4H-SiC, Cl interstitial
functional: the study of a defect in DD-RSH-CAM (with r2SCAN's lattice and size correction)
DD-RSH-CAM donor transition level below the conduction band minimum: 0.46 eV
DD-RSH-CAM depth of the defect's deepest level from the nearer band edge: 0.46 eV